[DFT (r2SCAN)] AlBP2 (P-6m2), at 4.5 GPa: average DOS within approximately ±0.4 eV of the Fermi level = 0.268 states/eV per atom